First-principles data

* Fe6CoNi3 in P4mm, Pt substituting for Ni (site 3 of 3), 8.33% Pt: DFT (PBEsol) density of states within about 0.4 eV of the Fermi level 1.132 states/eV per atom, spin polarisation near the Fermi level -6.41 %, net spin moment of the cell 70.22 μB, largest spin moment on one atom 2.553 μB
* ScRhPtZn in F-43m: rVV10 density of states within about 0.4 eV of the Fermi level 0.445 states/eV per atom
* B2 Co3 Zr1 in P6/mmm, gallium-for-boron substitution, 1 out of 12: r2SCAN+SOC density of states within about 0.4 eV of the Fermi level 0.477 states/eV per atom
* Br3 Cl3 V2 in P-62m, titanium-for-vanadium substitution, with 25% titanium: DFT (LDA) density of states within about 0.4 eV of the Fermi level 0.652 states/eV per atom, spin polarisation near the Fermi level 66.19 %, net spin moment of the cell 5.936 μB, largest spin moment on one atom 1.891 μB